crystal & case & functional & remark & E_seg at the most favorable segregation site, relative to a substitutional site in bulk Ir (negative if bound) [eV] \\
\hline
S at the Σ3 (111)[1-10] symmetric tilt grain boundary in fcc Ir & one solute atom per 0.77 nm² & DFT-r2SCAN & this method missed its lab check & -0.21 \\